Simulation summary

Task: estimate the DD-PBE0 on HSE06 geometries result for Mn on Zr's site in monoclinic ZrO2 (space group P21/c) (charge +1, spin 2, about C1 symmetry).
Answer: total spin-up minus spin-down population of the Mn atoms 2.94 electrons, total spin-up minus spin-down population of the O atoms 1.06 electrons and total spin-up minus spin-down population of the Zr atoms 0.00 electrons